Q: What does GGA-PBE give for SnCdSeTe (space group R3m)?
A: The V/N is 28.2 Å3/atom.

Q: What does revPBE give for cubic RbAsO3 (space group Pm-3m, #221)?
A: The V/N is 12.7 Å3/atom.

Task: estimate the GGA-PBE result for trigonal Mg3Cd3S3Te2Se (space group P31m, #157).
Answer: V/N 28.6 Å3/atom

Task: estimate the PET-OMat-S (machine-learned potential) result for rhombohedral AlBN2 (space group R3m, #160).
Answer: V/N 8.3 Å3/atom